* polar Pca2₁ phase of ZrO2 with 12.5 cat.% Ce, (111) film, -2% biaxial strain, Zr28Ce4O64 SQS cell, homogeneous polarization switching via Pbcm with O crossing the cation planes: HSE06 on r2SCAN+rVV10 geometries (remark: not checked against measurements) switching barrier 151.8 meV per formula unit